| Crystal | Symmetry | System | Theory | Remark | Result |
|---|---|---|---|---|---|
| gas-phase dissociative ionization e⁻ + RhCp(SMe2) → RhCp + Me2S⁺ + 2 e⁻ | - | - | B2GP-PLYP-D3(BJ)//ωB97X-D3(BJ) | not checked against measurements; a ground state's spin is unsure | thermochemical threshold energy at 0 K 9.96 eV |
| *SiClF2 → *SiClF + *F on the Ni/Si-terminated NiSi(111) facet | - | - | rev-vdW-DF2 | this method missed its lab check | activation barrier from the adsorbed reactant 0.65 eV |
| the reaction CH2CHCH2* → CH2CH* + CH2* on Ni-terminated δ-Ni2Si(100) (axes b < a < c) | - | - | harmonic transition-state theory on rev-vdW-DF2 | this method missed its lab check on barriers | log10 of the forward rate constant in s⁻¹ (200 °C) 0.1; log10 of the forward rate constant in s⁻¹ (300 °C) 2.2; log10 of the forward rate constant in s⁻¹ (400 °C) 3.8; log10 of the backward rate constant in s⁻¹ (300 °C, per site at unit coverages) 9.5 |
| hexagonal HfNi3 | P63/mmc | after r2SCAN structural relaxation | LAK + Boltzmann transport with a constant mean free path | not checked against measurements | transverse orbital magnetoresistance Δρ/ρ (averaged over three axes, with field times mean free path at 100 T nm) 1.4 %; transverse orbital magnetoresistance Δρ/ρ (averaged over three axes, with field times mean free path at 1000 T nm) 57 %; longitudinal orbital magnetoresistance Δρ/ρ (averaged over three axes, with field times mean free path at 100 T nm) 0.35 %; longitudinal orbital magnetoresistance Δρ/ρ (averaged over three axes, with field times mean free path at 1000 T nm) 7.9 % |
| fcc Cu(111) / 6 atomic planes of Ta-terminated anti-CdI2-type Ta2N(0001) / fcc Cu(111) junction | - | lowest layer named first, shared in-plane supercell holding 13:9:13 surface cells, peak strain 0.8%, angle between close-packed rows across the lower interface 14°, across the upper 14°, metal on both sides oriented alike | r²SCAN | an idealized interface | net Bader charge per area of the lower Cu -4.2 e/nm²; net Bader charge per area of the Ta2N 8.4 e/nm²; net Bader charge per area of the upper Cu -4.2 e/nm² |
| chlorinated (0001) surface of α-Al2O3 bearing 5.1 terminal chlorine atoms and 5.1 bridging OH groups per square nanometer | - | etch step *AlCl + *OH + HF(g) + HF(g) → *AlCl-F + HF(g) + H2O(g) (HF turning OH into H2O, with a second HF as the proton's relay), periodic slab with a lateral area of 1.37 nm² | r2SCAN+rVV10 | not checked against measurements; the product is barely a minimum | reverse barrier (from the adsorbed products) 0.02 eV |
| the reaction CH2CHC* + O* → CHCHC* + OH* on Ir(111) | - | - | harmonic transition-state theory on r2SCAN+rVV10//rev-vdW-DF2 | the same calculation in rev-vdW-DF2 missed its lab check on barriers | log10 of the forward rate constant in s⁻¹ (200 °C, per site at unit coverages) -1.2; log10 of the forward rate constant in s⁻¹ (300 °C, per site at unit coverages) 1.3; log10 of the forward rate constant in s⁻¹ (400 °C, per site at unit coverages) 3.1; log10 of the backward rate constant in s⁻¹ (300 °C, per site at unit coverages) 3.5 |
| dissociation of adsorbed CH3CH(CH3)NC(CH3)(O)NCH(CH3)CH3 into adsorbed CH3CH(CH3)NC(CH3)(O)NC(CH3)CH3 and H on Co(0001) | - | - | rev-vdW-DF2 | this method missed its lab check | activation barrier from the adsorbed reactant 0.46 eV |
| fragmentation of an adsorbed star-shaped C4 cluster into adsorbed CCC and a carbon adatom on silicon-terminated Mo3Si(110) | - | star-C4: three bare carbon atoms around a fourth | r2SCAN+rVV10//rev-vdW-DF2 | the same calculation in rev-vdW-DF2 missed its lab check; the surface itself rearranges | activation barrier from the adsorbed reactant 0.26 eV |
| gaseous SnCl2(NH2)2⁺ | - | doublet, cation of: diamidodichlorotin | ωB97X-D3(BJ) | - | Sn-Cl distance (center to ligand) 2.251 Å; shortest Sn-N distance (center to ligand) 1.955 Å; longest Sn-N distance (center to ligand) 2.208 Å; Cl-Sn-Cl angle 117 degrees; smallest Cl-Sn-N angle 97 degrees; largest Cl-Sn-N angle 119 degrees |
| bare Si(100) with tilted surface dimers in a p(2×2) arrangement | - | etch step (*Si)2(*SiBr)SiBr → (*Si)2SiBr2 + *Si (Br moving from its neighbour; once the site has reacted with 1 Br2), lateral cell area of 1.18 nm² | HSE06-D3(BJ)//r2SCAN+rVV10 | r2SCAN+rVV10 missed its lab check on barriers | activation barrier 1.72 eV |
| vacancy of Pt beside a vacancy of Se in free-standing monolayer 1T-PtSe2 | - | - | r2SCAN+rVV10 | an unsure charge correction; such values missed their lab check | transition level above valence band (+2/+1) -0.63 eV; transition level below conduction band (+2/+1) 2.20 eV; transition level relative to the vacuum level (+2/+1) -6.58 eV; transition level above valence band (-1/-2) 2.11 eV; transition level below conduction band (-1/-2) -0.54 eV; transition level relative to the vacuum level (-1/-2) -3.84 eV |